Calculated properties

| Compound | Case | Functional | Energy difference ΔE with respect to the unstrained lattice [meV/atom] | σ (uniaxial, tension positive) [GPa] |
|---|---|---|---|---|
| A15 Ta3Sn | -1% strain applied along the [111] axis | PET-OMAD-S (machine-learned potential) | 0.567 | -1.077 |